Simulation summary

We ran r2SCAN on ScInTl2F6 [Fm-3m, cubic] (remark: doubtful: it includes the strain energy of another functional's geometry) and found that its ΔEf is -2.81 eV/atom.